1. Na3WO3F3 [R3]: DFT-PBEsol lowest zone-centre optic mode frequency (negative when imaginary) 123.7 cm⁻¹, mean clamped-ion dielectric constant 2.489, direction-averaged n(0) 1.578, birefringence Δn (n_e − n_o) -0.084
2. 1T-CrTe2 [P-3m1]: PBEsol+DMFT maximum long-time d-shell magnetic moment in the paramagnetic phase 3.179 Bohr magnetons, largest unscreened (instantaneous) d-shell local moment 3.434 Bohr magnetons
3. Mg3InGaO6 [R3m]: DFT-HSE06 calculated E_gap 3.8 eV
4. Bi2O2Se [I4/mmm]: DFT-PBEsol largest normal-mode wavenumber at the simulation cell's Brillouin-zone center 497.6 cm⁻¹
5. Ti3WC3N [R3m]: DFT-r2SCAN volumetric mass density 7.829 g/cm³, mean NN distance 2.147 angstrom, length of lattice vector a 3.044 angstrom, c lattice constant 29.92 angstrom, mean W-site bond distance (CN = 6) 2.165 angstrom
6. BeInAlSe3S [P1]: r2SCAN+rVV10 hole eff. mass (directional harmonic avg.) 0.512 mₑ, enthalpy of mixing ΔH_mix from the I-4 end members BeInAlSe4 and BeInAlS4 3.762 meV per atom
7. Cu2GeSTe2 [Imm2]: DFT-r2SCAN (remark: without LO-TO splitting) highest Γ-point phonon frequency 282 cm⁻¹
8. InSb [I4/m]: DFT-HSE06 density of states N(E) averaged over approximately E_F ± 0.2 eV 0.443 states/eV per atom
9. NaHgSbTe4 [I-4]: DFT-HSE06 ΔE_f -0.2 eV/atom
10. Sc4In3N7 [R3m], uniaxially strained by -3% along [0001]: DFT-PBEsol average volume per atom 12 Å3/atom
11. VSi [P213]: DFT-r2SCAN VRH Poisson's ratio 0.304, isotropic aggregate V_P 7.789 km/s, polycrystalline transverse sound velocity 4.133 km/s, Debye temperature (elastic) 583.5 K
12. TaAu [Cmme]: PET-MAD-S 1.6 (machine-learned potential) (remark: doubtful: it relaxed to a cell whose proportions differ from the given one's by over 8%) ΔE_f -0.1 eV/atom